DFT results

Calculations on the point defect C_{O} in orthorhombic HfO₂ [Pca2₁] (charge +1, spin 1/2, on the O site with 4 Hf at a mean 2.18 Å, about C1 symmetry, nucleus: Hf with 7 O at 2.04 to 2.25 Å, 4.52 Å from the atom with the most spin) with HSE06 hybrid DFT (remark: the electron may be partly the host's own; the isotropic part lacks core polarization) yield a principal ¹⁷⁷Hf hyperfine value (smallest in size) of 11.5 MHz, a principal ¹⁷⁷Hf hyperfine value (middle in size) of 11.6 MHz and a principal ¹⁷⁷Hf hyperfine value (largest in size) of 14.6 MHz.